Crystal  Case  Method  Remark  Zr 3d5/2 relative binding energy (substrate line set to zero) [eV]  Initial-state contribution to the substrate-referenced zirconium 3d5/2 binding-energy shift [eV]  Final-state component of the Zr 3d5/2 CLS (referenced to the substrate line) [eV]
hydroxylated m-ZrO2(-111) at a bridging OH coverage of 4.5 nm⁻²  surface Zr atom (bonded to 6 O, and to O of the adsorbate; 1.5 Å below the adsorbate-free surface's top heavy atom; one of 2 alike) beside intact adsorbed Hf(OMe)4, surface concentration Γ = 0.75 nm⁻²  r2SCAN ΔSCF on r2SCAN+rVV10 geometries  its lab check passed, but had no case like this; a bond of the surface opens; less sure for a transition metal in a compound  0.00  -0.07  0.07